First-principles data

ZnPtH₆ [R3̄, no. 148] by SevenNet-l3i5 (machine-learned potential) -> B0 32 GPa
TiGeO4 [P21/c] by PBEsol -> lowest optical phonon frequency at Γ (imaginary shown as negative) 38.41 cm-1, isotropic average of the lattice thermal conductivity tensor at 300 K 7.036 W/m-K, isotropic average of the lattice thermal conductivity tensor at 300 K in the absence of isotopic disorder 7.086 W/m-K
B₄N₂PAs [P3m1, no. 156], pressure: 12 GPa by TM -> mean density of states in a window of roughly ±0.2 eV centred on EF 0.092 states/eV per atom
L12 Fe₃Al [Pm3̄m, no. 221] by PBEsol+DMFT -> calculated energy band gap 0.0 eV [observed: Fe3Al (Fm-3m): band gap = 0 eV (metallic, no gap)]